compound; system; method; remark; -1/-2 trap level above the In0.5Ga0.5As valence band edge [eV]
Ga vacancy near the interface of Al2O3 on In0.5Ga0.5As(001) with As surface termination; depth 8.3 Å into In0.5Ga0.5As from interface 1 (top As-terminated In0.5Ga0.5As(001)/Al2O3 interface), bonded to 4 As; r2SCAN; "one site in one model; one charge is only metastable; not converged with the cell's size; a broken-symmetry spin state; the same calculation in HSE06 missed its lab check"; -0.02